Simulation summary

Crystal; Space group; Case; Method; Result
cubic Pd3In; Pm-3m; +1.6% uniaxial deformation along [111]; r2SCAN; "electronic density of states near the Fermi level (within about 0.2 eV) 0.758 states/eV per atom; average Fermi velocity 3.696 10⁵ m/s; total energy per atom referenced to zero strain 2.140 meV per atom; uniaxial stress σ (positive in tension) 2.733 GPa"
tetragonal VFe2Ni3; P4/mmm; +2.4% biaxial strain parallel to (001); PBEsol+DMFT; "largest paramagnetic-state d-shell local moment at long times 2.235 μB; largest instantaneous d-shell magnetic moment 2.587 μB"
rhombohedral Pt3Te2; R32; -1.5% biaxial strain parallel to (11-20); r2SCAN; "c 7.956 Å; D_calc 13.31 g/cc; mean nearest-neighbour distance 2.641 Å; shortest Te–X distance (X in the first shell) 2.637 Å; longest Te bond length in the first coordination shell 2.727 Å; out-of-plane strain ε⊥ for the (11-20) orientation 1.593 %"
Ti6NbWFe4; I4/mmm; -; PET-OMat-S (machine-learned potential); lowest optical phonon frequency at Γ (imaginary shown as negative) 98.03 cm-1